DFT results

With DFT-r2SCAN, we obtain for Ni12CuSn3 (P4/mmm) a magnetic moment per atom of 0.2 μB/atom.

Calculations on C₃H₈O₆P₂Zn (P2₁/c) with r²SCAN+rVV10 yield a mean atoms-in-molecules (AIM) basin volume for Zn of 10.7 Å^3, a mean atoms-in-molecules (AIM) basin volume for H of 5.0 Å^3, a mean atoms-in-molecules (AIM) basin volume for C of 9.9 Å^3, a mean atoms-in-molecules (AIM) basin volume for P of 3.5 Å^3 and a mean atoms-in-molecules (AIM) basin volume for O of 17.0 Å^3.

Calculations on La8Ag2Zn (C2/m) with DFT-r2SCAN yield an elastic constant C11 of 56.2 GPa, an elastic constant C12 of 17.6 GPa, an elastic constant C13 of 24.2 GPa, an elastic constant C22 of 48.1 GPa, an elastic constant C23 of 29.3 GPa and an elastic constant C33 of 40.5 GPa.

Calculations on Nb2Ni2Ru (P4/mbm) with DFT-r2SCAN yield a minimum Ni–Ni interatomic distance of 2.33 Å, a shortest Nb–Ni bond length of 2.43 Å and a shortest Ni–Ru bond length of 2.66 Å.